DFT results

formula & symmetry & system & theory & ionization potential [eV] \\
\hline
barium silver phosphide BaAgP & P6$_3$/mmc & (10$\bar{1}$2) face & r2SCAN & 3.0 \\